compound, system, theory, remark, result
gaseous Zr(CH3)3F, -, ωB97X-D3(BJ), -, μ 1.35 D
gaseous MoH(SiCl3)Cp2, -, ωB97X-D3(BJ), -, μ 6.89 D
gaseous AsMe2(NiPr2), name: (diisopropylamino)dimethylarsine, ωB97M-V without VV10//ωB97X-D3(BJ), -, dipole moment μ 0.87 D
gaseous Ti(NH2)3I, -, ωB97X-D3(BJ), -, μ 3.48 D
gaseous SiHCl(NH2)2, -, ωB97X-D3(BJ), -, μ 2.14 D
gaseous RhF(CO)2, -, ωB97X-D3(BJ), -, μ 3.15 D
gaseous Mn(C13H23)2 (C13H23 has SMILES C=C(C=C([CH2-])C(C)(C)C)C(C)(C)C), "from the crystal with space group C2/c, 4 formula units per primitive cell", rev-vdW-DF2, -, μ 0.76 D; average Mn-C bond distance 2.248 Å
gaseous SnH3(CH3), -, ωB97X-D3(BJ), -, μ 0.78 D
gaseous WH(SH)(CO)5, -, ωB97X-D3(BJ), -, μ 1.80 D
gaseous La(vinyl)3, name: trivinyllanthanum, ωB97M-V without VV10//ωB97X-D3(BJ), -, dipole moment μ 2.30 D
gaseous Rh(OOH)(PF3)2, -, ωB97X-D3(BJ), -, μ 2.00 D
gaseous Pt(NH2)2(cod), "cod: 1,5-cyclooctadiene", ωB97X-D3(BJ), -, μ 4.10 D
gaseous Co(EtCp)(SiH3), -, ωB97X-D3(BJ), -, μ 3.12 D
gaseous RuH(GeH3)(chd)(CO)2, "chd: 1,3-cyclohexadiene", ωB97X-D3(BJ), "a species has a lower, rearranged form", μ 2.83 D
gaseous Mn2(C8H20O4Sb)4, "from the crystal with space group P-1, Z = 1 per primitive cell", rev-vdW-DF2, -, μ 0.00 D; average Mn-O bond distance 2.189 Å
gaseous Cu(acac)(C2Me2), name: (acetylacetonato)(2-butyne)copper, ωB97M-V without VV10//ωB97X-D3(BJ), -, dipole moment μ 1.25 D
gaseous IrH2(CH3)(CO)3, -, ωB97X-D3(BJ), -, μ 1.54 D
gaseous Ta(C2H6NO)(NMe2)4 (C2H6NO has SMILES CN(C)[O-]), "from the crystal with space group Pca21, 8 formula units per primitive cell", rev-vdW-DF2, -, μ 2.33 D; average Ta-O bond distance 2.018 Å; average Ta-N bond distance 2.100 Å
gaseous HgI2, "from the crystal with space group I41/amd, 8 formula units per primitive cell", rev-vdW-DF2, -, μ 0.00 D; lowest harmonic frequency ω_min 49 1/cm
gaseous W(CO)5(NMe3), name: pentacarbonyl(trimethylamine)tungsten, ωB97M-V without VV10//ωB97X-D3(BJ), -, dipole moment μ 6.58 D
gaseous Cr(CO)5(NCMe), name: (acetonitrile)pentacarbonylchromium, ωB97M-V without VV10//ωB97X-D3(BJ), -, dipole moment μ 7.79 D
gaseous Hf(NHSiH2NHSiH2(cyclo[CHCHCHCHCH]))(N(CH3)2)3, -, ωB97X-D3(BJ), -, μ 1.06 D
gaseous LaCl2(OSiMe3), name: dichloro(trimethylsiloxo)lanthanum, ωB97M-V without VV10//ωB97X-D3(BJ), -, dipole moment μ 3.88 D
gaseous Ba(C17H29)2(thf) (C17H29 has SMILES CC(C)(C)c1cc(C(C)(C)C)[c-](C(C)(C)C)c1), "from the crystal with space group P21/c, 4 formula units per primitive cell", rev-vdW-DF2, -, μ 6.33 D; average Ba-O bond distance 2.781 Å; average Ba-C bond distance 3.013 Å
gaseous Ti(iPr-amd)(C5Me5)(Et), "from the crystal with space group P21/c, 8 formula units per primitive cell", rev-vdW-DF2, -, μ 2.08 D; average Ti-N bond distance 2.074 Å; average Ti-C bond distance 2.342 Å
gaseous MoO(CH3O)4, -, ωB97X-D3(BJ), -, μ 3.22 D
gaseous Rh((CH3)3CNH)Cl2, -, ωB97X-D3(BJ), a ground state's spin is unsure, μ 4.18 D
gaseous Pt(CH3)(PH2)(cod), "cod: 1,5-cyclooctadiene", ωB97X-D3(BJ), -, μ 5.39 D
gaseous Rh(CH3S)F5, -, ωB97X-D3(BJ), "spin-contaminated; a ground state's spin is unsure; a species has a lower, rearranged form", μ 7.67 D
gaseous BBr(CH2CH3)2, -, ωB97X-D3(BJ), -, μ 1.91 D
"gaseous AlC6H20PSi2, the monomer of Al3(C6H18PSi2)3H6 (C6H18PSi2 has SMILES C[Si](C)(C)[P-][Si](C)(C)C)", from the crystal with space group P63, rev-vdW-DF2, -, μ 1.61 D; lowest harmonic frequency ω_min 32 1/cm
gaseous Ir(PF3)4, -, ωB97X-D3(BJ), -, μ 0.05 D